DFT results

* low-density amorphous structure of InGaZnO4 at 5.24 grams per cubic centimetre, O atom (bonded to 1 In, 1 Ga and 1 Zn; 3.02 Å from the defect) at an O vacancy holding one H (charge -1; as H on metal; the missing O was bonded to 1 Ga and 2 Zn; nearest metals Zn at 1.6 Å, Ga at 1.7 Å, Zn at 2.1 Å, Zn at 2.8 Å and Zn at 3.7 Å): r²SCAN (remark: not checked against measurements; a learned potential made the glass; it may ionize in a larger cell; metals trap two of the electrons, and in HSE06 such forms are almost never as stable as charge +1; without the cell's charged background, about 0.2 eV higher per unit of positive charge; with the core hole its sign may differ) initial-state O 1s core-level binding energy shift relative to the O average in the defect-free film -0.31 eV, initial-state contribution to the O 1s binding energy shift, referenced to the same atom with no defect present -0.08 eV